bare monoclinic ZrO2(-111), ordered monolayer of the phosphonic acid C6H2F5O3P (R-PO(OH)2 → RPO3H* + H*, R = pentafluorophenyl, H* on a surface anion), 2.25 molecules per nm², 1 per cell by optB88-vdW on rev-vdW-DF2 geometries (remark: this kind of calculation missed its lab check; such changes were mostly too negative; protons moved, so the layer isn't quite the equation's product) -> surface-dipole contribution to the work function change on coating (vacuum-level step, no band bending) 0.16 eV
surface reaction SiH2Cl2_ad → SiHCl2_ad + H_ad on Si-terminated TaSi2(10-12) in the presence of 17.7 coadsorbed Ta per nm², A = 1.53 nm² by rev-vdW-DF2 (remark: the layer has a lower arrangement that the search missed; the barrier may be far too high, as the path may not begin at the reactant's lowest pose; the saddle is mainly another motion than the bond's breaking; further bonds break past the saddle) -> transition-state Si–H bond length for the bond being broken 1.49 Å, abs(ν_imag) at the TS, rigid slab 128 cm-1, transition-state net Bader charge of the adsorbate -0.22 e, zero-point energy correction to the forward activation energy 0.00 eV
oxidation by H2O2(aq) combined with F⁻ of the germanium-silicon bond in the GeH(SiH3)2-SiH3 cluster used to model SiGe, nonconcerted oxidation, 3 additional explicit H₂O, 1 M preformed etchant complex by ωB97M-V/C-PCM//B3LYP-D4 (remark: this method missed its lab check; ωB97M-V's barriers for Ge and SiGe are far above those from measured etch rates) -> free energy of activation ΔG_act (25 °C, max. rise from reactants or any prior minimum) 95.8 kJ/mol, lg(k/s⁻¹) per bond from Eyring theory at 25 °C and c(preassociated etchant) = 1 mol/L -4.0
antiparallel heterostructure with CdI2-type ZnBr2 as the upper layer and ZrSe2 as the lower layer, AbC BaC stacked, stacking sequence read from the bottom up, capital letters denote anions, lattice-matched by strain by HSE06 on r2SCAN+rVV10 geometries (remark: not checked against measurements) -> absolute Γ-point VBM position (referenced to the vacuum above) -6.072 eV, wavefunction weight on layer 1 from the bottom at the valence band edge E_v 100 %, wavefunction weight on layer 2 from the bottom at the valence band edge E_v 0.00 %, M-valley conduction band edge E_c relative to the vacuum level on the upper side -4.986 eV, CBM weight on layer 1 from the bottom 100 %, CBM weight on layer 2 from the bottom 0.00 %
amorphous oxide with a metal composition of In:Ga:Zn = 3:2:1, Ga atom (bonded to 4 O; 3.64 Å from the defect) at an O vacancy (charge +2; the missing O was bonded to 2 In, 1 Ga and 1 Zn; nearest metals Ga at 2.0 Å, In at 2.1 Å, Zn at 2.2 Å, In at 2.2 Å and In at 3.4 Å) by r2SCAN (remark: such values missed their lab check; a learned potential made the glass) -> ⁷¹Ga quadrupole coupling constant (C_Q) 13.5 MHz, EFG asymmetry parameter η 0.50
hydroxylated m-HfO2(-111) (2.3 terminal OH nm⁻², 2.3 bridging OH nm⁻²), reaction O-H* + SiI4 → O-SiI3* + HI (first ligand exchange), simulation cell of area 1.31 nm² by HSE06-D3(BJ)//r2SCAN+rVV10 (remark: r2SCAN+rVV10 missed its lab check on barriers; a higher saddle may lie on the way; the reference surface relaxed to a lower form; the saddle may be that of another motion; the surface rearranged as it relaxed) -> ΔE‡ from an intermediate 0.77 eV, energy of the activated complex with the isolated reactants taken as zero -1.69 eV, backward barrier from an intermediate 1.26 eV, overall barrier E_b (biggest climb from any state to a downstream state, up to and including desorption) 1.35 eV
SiC (space group P6_3mc), Mo_Si at the Si core of the Frank partial bounding an intrinsic stacking fault, 4H polytype, b = 1/4[0001], u = ⟨11-20⟩, stacking-fault plane (0001), lowest-energy core model found, linear defect density 1 per 12.3 Å by HSE06 on r2SCAN geometries (remark: the same calculation in r2SCAN missed its lab check in Si) -> defect–dislocation binding energy for q = 0, positive for attraction 1.38 eV, defect–dislocation binding energy for q = +2, positive for attraction 1.54 eV, defect–dislocation binding energy for q = +1, positive for attraction 1.46 eV
Al vacancy near the interface of pseudomorphic Al0.5Ga0.5N on GaN(0001), 1.6 Å into the Al0.5Ga0.5N from interface 1, the Ga face, (0001), of GaN against Al0.5Ga0.5N, at a site bonded to 4 N, Fermi level at the VBM of GaN, against fcc Al by r2SCAN (remark: one site in one model; a broken-symmetry spin state; not checked against measurements) -> defect formation energy in charge state +1 9.28 eV